Computed values

r2SCAN meta-GGA run on Cu2ZnSiTe4 (No. 82), temperature: 300 finished: r2SCAN phonon thermal conductivity κph in the direction of best heat conduction at room temperature = 7.89 W/(m·K), r2SCAN-BTE orientationally averaged lattice thermal conductivity at room temperature in the isotopically pure limit = 8.04 W/(m·K), four-phonon (4ph) share of scattering among the phonons responsible for heat transport at room temperature from the Peierls–Boltzmann equation in r2SCAN = 13.8 %, cutoff MFP giving half of the total lattice thermal conductivity at room temperature by the BTE with the r2SCAN meta-GGA = 131.0 nm, κ_lat along the a axis at room temperature from the phonon Boltzmann equation in r2SCAN = 7.89 W/(m·K), b-axis κl at room temperature obtained by solving the BTE with the r²SCAN functional = 7.89 W/(m·K)
r2SCAN meta-GGA run on Ti3CN2 (No. 71) finished: net magnetic moment μ = 0.0 μB per atom
r2SCAN meta-GGA run on La2Te (R-3m) finished: volumetric mass density = 5.79 g/cm3, E_hull (compound itself excluded from the hull) = 156 meV atom⁻¹, energy of cohesion = 4.44 eV/atom, DOS at EF = 0.56 per eV per atom
ensemble Monte Carlo (on r²SCAN's valleys corrected by HSE06) run on Cu2SiSe3 (No. 9) finished: electron drift velocity reduction from E_peak to 2E_peak = 27 %, peak electron drift velocity = 1.54 10⁷ cm/s, field strength at which the electron drift velocity rises to 90% of its maximum = 7.9 kV/cm, Monte Carlo electron mobility along the field = 2600 cm2/V·s, average electron energy at 20 kV/cm = 0.230 eV, average electron transit velocity for the first 50 nm traveled in a 20 kV/cm field = 1.68 10⁷ cm/s
r²SCAN+rVV10 run on AgIn2AsTe2 (No. 119), (001) face finished: valence band maximum below the vacuum level = 5.0 eV
MPB, on r²SCAN with the gap of HSE06 run on SrPbGeO4 (No. 19) finished: lower wavelength bound of a waveguide's anomalous-dispersion regime = 710 nm
r²SCAN+rVV10 run on K2In2Te3 (No. 12) finished: net magnetic moment μ = 0.0 μB per atom
r²SCAN+U run on LiGdMo2O8 (No. 13) finished: lowest optical phonon frequency = 18 cm⁻¹
r²SCAN, with independent particles run on PdIn (Pm-3m), gap: HSE06, wavelength: 193, period: 100, width: 30, height: 150 finished: film n at 193 nm = 1.75, k_film(193 nm) = 2.10
r2SCAN meta-GGA run on HfNiAu (No. 187) finished: r.m.s. velocity on the Fermi surface = 4.83 10⁵ m/s, ωp (E ∥ a) = 5.65 eV, plasma energy along the b direction = 5.65 eV, Drude plasma frequency for E ∥ c = 4.65 eV
r2SCAN meta-GGA run on A15 Mo3Ge, (210) face finished: surface energy per unit area = 2.7 J/m²
r2SCAN meta-GGA run on In2Te2S (Imm2) finished: K0 = 20 GPa
HSE06 hybrid DFT run on antiperovskite Er3TlC (remark: 4f levels left out) finished: theoretical band gap = 0.0 eV
r²SCAN+rVV10 run on KAu(SO4)2 (C2/c) finished: ΔHf = -1.4 eV/atom
r²SCAN+U run on Fe4O3F5 (No. 63) finished: maximum magnetic moment on an individual atom = 3.93 Bohr magnetons, saturation magnetization = 0.09 T, energy by which FM order is favored over the best competing order = -156 meV per magnetic atom
Meep, on r²SCAN run on Ni3Sn (Fm-3m) finished: wire-grid polarizer extinction ratio at 193 nm = 24.9 dB, transmittance of the wire-grid polariser at a wavelength of 193 nm = 29 %